Calculations on a surface Hf atom (bonded to 6 O, and to Cl of the adsorbate; 1.6 Å below the adsorbate-free surface's top heavy atom; one of 2 alike) beside intact adsorbed NbCl5 on hydroxylated monoclinic HfO2(-111), with 2.3 terminal OH and 2.3 bridging OH per nm² (coverage 0.76 per nm²) with r²SCAN on r²SCAN+rVV10 geometries (remark: a bond of the surface opens) yield a Hf Bader charge (ground state) of 2.64 e and a Bader charge of Hf with the core hole (hole charge included) of 2.77 e.